DFT results

- (100)-oriented AgCu2Cl3 surface (I-4m2, no. 119), 3.8 Å thick: PET-OMAD-S (machine-learned potential) E_surf 0.11 J m-2
- (010)-oriented ordered Hf0.5Ti0.5O2 surface (P21212, no. 18), 10.1 Å thick: rVV10 (remark: doubtful: it includes the strain energy of another functional's geometry) E_surf 1.51 J m-2
- (10-10)-oriented delta′-niobium nitride surface, 7.7 Å thick: GGA-PBE E_surf 2.15 J m-2
- Ga3AlP3As (R3m), (11-20) surface, 5.8 Å film: GGA-PBEsol E_surf 0.90 J m-2
- (110)-oriented Hf2RuNi surface (Fm-3m, no. 225), 11.4 Å thick: rVV10 (remark: doubtful: it includes the strain energy of another functional's geometry) E_surf 1.93 J m-2
- CoNiSi4 (P4/mmm), (101) surface, 6.2 Å film: DFT-LDA (remark: doubtful: it includes the strain energy of another functional's geometry) E_surf 1.57 J m-2
- (10-10)-oriented NaHg2 surface (P6/mmm, no. 191), 13.5 Å thick: PET-OMAD-S (machine-learned potential) E_surf 0.58 J m-2
- (110)-oriented TiSnS4 surface (Imma, no. 74), 5.1 Å thick: DFT-LDA (remark: doubtful: it includes the strain energy of another functional's geometry) E_surf 0.47 J m-2
- (100)-oriented ordered W0.5Mo0.5Si2 surface (C2/m, no. 12), 3.9 Å thick: DFT-LDA (remark: doubtful: it includes the strain energy of another functional's geometry) E_surf 2.67 J m-2
- (010)-oriented CoNiSi2 surface (Pmn21, no. 31), 5.2 Å thick: r2SCAN meta-GGA E_surf 2.77 J m-2
- Ga2AsSb (P3m1), (11-20) surface, 8.4 Å film: MACE-MPA-0 (machine-learned potential) E_surf 0.38 J m-2
- (110)-oriented zinc blende aluminum antimonide surface, 8.8 Å thick: LAK (remark: doubtful: it includes the strain energy of another functional's geometry) E_surf 0.67 J m-2
- (100)-oriented SrCu2Sb2 surface (P4/nmm, no. 129), 9.0 Å thick: GGA-PBEsol E_surf 0.71 J m-2
- (101)-oriented ZnIn2 surface (I4/mcm, no. 140), 4.2 Å thick: GGA-PBE (remark: doubtful: it includes the strain energy of another functional's geometry) E_surf 0.46 J m-2
- (10-10)-oriented Zr3CN2 surface (P-3m1, no. 164), 8.5 Å thick: GGA-PBE E_surf 2.57 J m-2
- (001)-oriented PbCl2-type thorium disulfide surface (Pnma, no. 62), 8.6 Å thick: PET-MAD-S 1.6+D3(BJ) (machine-learned potential) E_surf 0.85 J m-2
- (001)-oriented C38-type manganese aluminum germanide surface, 17.5 Å thick: PW91 (remark: doubtful: it includes the strain energy of another functional's geometry) E_surf 1.21 J m-2
- (010)-oriented ordered In0.75Ga0.25Sb surface (Cm, no. 8), 9.3 Å thick: DFT-LDA (remark: doubtful: it includes the strain energy of another functional's geometry) E_surf 0.51 J m-2
- (110)-oriented TaTiC2 surface (P4/mmm, no. 123), 8.8 Å thick: GGA-PBE E_surf 1.50 J m-2
- (10-10)-oriented lutetium fluoride surface (P-3m1, no. 164), 9.9 Å thick: PBE+D3(BJ) E_surf 0.54 J m-2
- (100)-oriented YCu2 surface (Imma, no. 74), 8.5 Å thick: r2SCAN meta-GGA E_surf 1.44 J m-2
- (001)-oriented WCoB surface (Pnma, no. 62), 13.1 Å thick: SevenNet-0 (machine-learned potential) E_surf 3.69 J m-2
- Tc (Fm-3m), (001) surface, 15.5 Å film: GGA-PBE E_surf 2.98 J m-2
- (10-10)-oriented Sc2VN3 surface (P-3m1, no. 164), 10.5 Å thick: DFT-LDA E_surf 2.86 J m-2